Calculated properties

Calculations on Li2CdGe [Fm-3m] with rVV10 yield a near-Fermi-level density of states (DOS, window half-width ≈ 0.2 eV) of 0.350 states/eV per atom, a mean carrier speed at the Fermi energy of 8.586 10⁵ m/s, an isotropic shear modulus μ (Hill approximation) of 17.17 GPa, a polycrystalline Young's modulus (Hill) of 44.98 GPa, an elastic tensor component C11 of 46.05 GPa and an elastic tensor component C12 of 36.06 GPa.
Calculations on Ta7In [Cmmm] with HSEsol yield a near-Fermi-level density of states (DOS, window half-width ≈ 0.2 eV) of 0.588 states/eV per atom.
With AM05, we obtain for hexagonal GaNb₄C₂P [P6̄m2] (at 3 GPa) a near-Fermi-level density of states (DOS, window half-width ≈ 0.2 eV) of 0.369 states/eV per atom.
With DFT (LDA), we obtain for tetragonal Zn₃Pt₄Ag [I4/mmm] (cell parameters taken from MgPt₄Zn₃) a near-Fermi-level density of states (DOS, window half-width ≈ 0.2 eV) of 0.262 states/eV per atom.